{"formula": "Tl3SbS4", "sg": "P-1", "xc": "r2SCAN+rVV10", "formation energy [eV atom⁻¹]": -0.4}
{"formula": "C6H18FeHgN4Sb2Se5", "sg": "P-1", "xc": "r2SCAN+rVV10", "Sb–Se nearest-neighbor distance [Å]": 2.56, "Hg–Se nearest-neighbor distance [Å]": 2.61}
{"formula": "Pd4ZnIn3", "sg": "P4/mmm", "xc": "DFT-r2SCAN", "remark": "metallic, and in good metals electrons carry most of the heat", "B/G ratio": 4.09, "longitudinal acoustic velocity [km/s]": 4.20, "transverse sound velocity [km/s]": 1.80, "Debye-averaged speed of sound [km/s]": 2.04, "Debye temp. [K]": 238, "lower limit of lattice thermal conductivity [W/mK]": 0.67}
{"formula": "CaCu4Ga", "sg": "P-6m2", "xc": "DFT-r2SCAN", "worst-axis resistivity scaling figure of merit ρ_0 × λ [×10⁻¹⁶ Ω m²]": 13.5}
{"formula": "Ca4N2S", "sg": "Cmcm", "xc": "DFT-r2SCAN", "bulk modulus K [GPa]": 72}
{"formula": "Ac3Ni2GaO9", "sg": "P-3m1", "xc": "r2SCAN+U", "net magnetic moment μ [μB per atom]": 0.1}
{"formula": "Sr3ZnIn2", "sg": "Cmmm", "xc": "DFT-r2SCAN", "average Bader charge of Sr [e]": 1.27, "average Bader charge of Zn [e]": -1.20, "average Bader charge of In [e]": -1.30}
{"formula": "Zr5Pb3O", "sg": "P63/mcm", "xc": "DFT-r2SCAN", "average volume per atom [A^3/atom]": 21}